Calculated properties

crystal; case; theory; remark; result
F-covered amorphous SiO2 (4.1 F atoms/nm²); "etch step (*O)2SiF2 + CF3(g) → (*O)SiF2• + *OCF3 (CF3• breaking the Si-O back bond, from the O side; once the site has reacted with 1 HF), Si site with initial d(Si–F) = 1.56, 1.57 Å and d(Si–O) = 1.60, 1.60 Å, 1.45 nm² supercell"; ωB97M-V//r2SCAN+rVV10; "r2SCAN+rVV10 missed its lab check on barriers; a structure isn't fully relaxed; one patch of a glass that a learned potential made; one site of one small amorphous model; semilocal DFT tends to lower or remove radicals' barriers; the surface is metastable, as it has a lower form"; TS energy relative to separated reactants 3.39 eV
InGaZnO4 (amorphous); reaction Ga-O + H2O → Ga-OH + H-O of one molecule with one Ga-O bond, at a representative 1.84 Å Ga–O bond, with the attacked Ga coordinated by 4 O, and the leaving O by 2 Ga and 1 Zn at 118° and 122° to that bond; r2SCAN+rVV10; "barely checked against measurements; a learned potential made the glass; other bonds change too; probably about 0.2 eV too low, to judge by coupled cluster on molecules; the search is unsure in glasses with a metal; the attacked bond doesn't fully break; includes a lasting rearrangement of the glass"; TS energy (relative to the isolated molecule and bare glass) 1.31 eV
amorphous GeO2; reaction Ge-O + HBr → Ge-Br + H-O of one molecule with one Ge-O bond, at one 1.74 Å bond picked as typical, with the attacked Ge bonded to 4 O, and the leaving O to 2 Ge at an angle of 127° to the bond; r2SCAN on r2SCAN+rVV10 geometries; "barely checked against measurements; a learned potential made the glass; probably about 0.2 eV too low, to judge by coupled cluster on molecules; the attacked bond doesn't fully break; a higher saddle may lie on the way"; "TS energy (relative to the isolated molecule and bare glass) 0.96 eV; barrier to reaction from the molecule's energetically most favourable state beside the bond 1.18 eV"